When La on Zr's site next to a vacancy of O in monoclinic ZrO2 (space group P21/c) (charge 0, spin 1/2, on the O site with 3 Zr at a mean 2.09 Å, about C1 symmetry, nucleus: O with 3 Zr at 2.09 to 2.16 Å and 1 La at 3.13 Å, 4.63 Å from the atom with the most spin) is calculated with DD-PBE0 on HSE06 geometries, the Fermi contact hyperfine coupling a_iso of ¹⁷O is -5.63 MHz, the electron–nuclear dipolar coupling constant T for ¹⁷O (A∥ = A_iso + 2T) is -2.09 MHz, the CQ(¹⁷O) is -1.17 MHz and the site spin magnetisation (Voronoi-cell integration) is 0.035 electrons.
We ran HSE on Cu in an interstitial position adjacent to Ga substituting for Al in α-Al2O3 (charge +2, spin 1/2, about C1 symmetry, nucleus: O with 1 Cu at 1.91 Å and 4 Al at 1.91 to 2.09 Å, 1.91 Å from the atom with the most spin) and found that its Fermi contact hyperfine coupling a_iso of ¹⁷O is -37.8 MHz, its electron–nuclear dipolar coupling constant T for ¹⁷O (A∥ = A_iso + 2T) is -16.3 MHz, its CQ(¹⁷O) is 2.56 MHz, its EFG asymmetry parameter η is 0.76, its site spin magnetisation (Voronoi-cell integration) is 0.085 electrons and its s-projected spin magnetization within the atom's PAW sphere is 0.005 electrons.
When Ti substituting for Hf in HfO2 (space group Pca2_1, #29) (charge -2, spin 1, about C1 symmetry, nucleus: O with 2 Hf at 2.03 to 2.04 Å and 1 Ti at 2.15 Å, 2.15 Å from the atom with the most spin) is calculated with HSE (remark: the electron may be partly the host's own), the Fermi contact hyperfine coupling a_iso of ¹⁷O is 3.63 MHz, the electron–nuclear dipolar coupling constant T for ¹⁷O (A∥ = A_iso + 2T) is 0.29 MHz, the site spin magnetisation (Voronoi-cell integration) is 0.033 electrons, the s-projected spin magnetization within the atom's PAW sphere is -0.001 electrons and the l = 1 component of the spin population in the atom's PAW sphere is -0.003 electrons.
We ran r2SCAN on HSE06 geometries on Ta substituting for Hf in HfO4Zr (space group Pc, #7) (polar orthorhombic phase, Hf and Zr in alternate (001) planes, charge 0, spin 1/2, about C1 symmetry, nucleus: O with 1 Ta at 2.12 Å, 2 Zr at 2.15 to 2.25 Å and 1 Hf at 2.25 Å, 2.12 Å from the atom with the most spin) (remark: in a test radical the isotropic part was over 25% off the all-electron value) and found that its Fermi contact hyperfine coupling a_iso of ¹⁷O is -2.54 MHz and its electron–nuclear dipolar coupling constant T for ¹⁷O (A∥ = A_iso + 2T) is -3.33 MHz.